{"formula": "Sn₂SSe₂Te", "sg": "P3m1", "xc": "r2SCAN+D3(BJ)", "ΔH_f [eV atom⁻¹]": -0.36}
{"formula": "Ca₃SnF₂", "sg": "Cmcm", "case": "+1.6% equibiaxial strain in (001)", "xc": "r2SCAN+D3(BJ)", "strain energy E_s [meV per atom]": 2.894, "direction-averaged in-plane stress σ_ip (positive for tension) [GPa]": 1.265}
{"formula": "Hf₂Ru", "sg": "P4/mmm", "xc": "PBEsol", "N(E) within ~0.2 eV of E_F [states/eV per atom]": 0.692, "isotropically averaged Drude plasma energy [eV]": 4.200, "ab-plane unscreened plasma frequency [eV]": 4.521, "Drude ħω_p (c-axis component) [eV]": 3.471, "bulk resistivity × MFP, directional mean [10⁻¹⁶ Ω m²]": 12.87, "ρλ figure of merit for basal-plane transport [10⁻¹⁶ Ω m²]": 11.42}
{"formula": "MgCu₂SiS₃Se", "sg": "Cm", "xc": "LDA", "average volume per atom [Å^3/atom]": 18.7}